{"formula": "the gas-phase abstraction TiF4 + SiCl3 → TiF3 + SiCl3F", "xc": "ωB97X-D3(BJ)", "activation entropy at 298 K and 1 bar (from separated reactants, doublet path) [J/(mol K)]": -151.8, "zero-point contribution to the activation enthalpy (from separated reactants, doublet path) [kJ/mol]": 1.3}
{"formula": "reaction TiCl4* + SiH3* → TiCl3* + SiH3Cl* on Si-terminated C49-TiSi2(021) (axes a < c < b)", "xc": "rev-vdW-DF2", "remark": "DFT didn't follow the whole path", "Ti-Cl distance in the transition state (breaking bond) [Å]": 3.15, "Cl-Si distance in the transition state (forming bond) [Å]": 2.24, "magnitude of the transition state's imaginary frequency (rigid slab) [cm-1]": 67, "net Bader charge on the adsorbate in the transition state [e]": -0.52, "zero-point correction to the forward barrier [eV]": -0.03}